We ran r2SCAN on an O atom (bonded to 3 Ga; 2.89 Å from the defect) at an O vacancy holding one H (charge +1; as H on metal; the missing O was bonded to 1 In, 1 Ga and 1 Zn; nearest metals Ga at 1.8 Å, Zn at 2.1 Å, In at 2.4 Å, Zn at 3.0 Å and Ga at 3.5 Å) in amorphous InGaZnO4 (remark: not checked against measurements; a learned potential made the glass; includes a lasting rearrangement of the glass; without the cell's charged background, about 0.2 eV higher per unit of positive charge; with the core hole its sign may differ) and found that its O 1s binding energy shift without final-state effects, relative to the O average in the defect-free film is 0.76 eV and its initial-state O 1s core-level shift (CLS) from the same atom's binding energy in the pristine structure is 0.02 eV.